Task: estimate the PET-OMat-S (machine-learned potential) result for a (10-10) slab of Sc6AgTe2 [No. 189] (6.7 Å slab).
Answer: surface energy 0.78 J/m2